Simulation summary

Q: What does r2SCAN give for a nitrogen–silicon defect pair (N_{i}–Si_{Ga}) in GaN (charge +1, Cs symmetry, local vibrational mode: the 8th highest of 11, in a phonon gap)?
A: The normalized kinetic energy distribution (KED) weight in the mode for a neighboring N atom 1.76 Å away from the defect's Si is 0.03 and the polar angle θ of the displacement relative to c (defect N) is 87 °.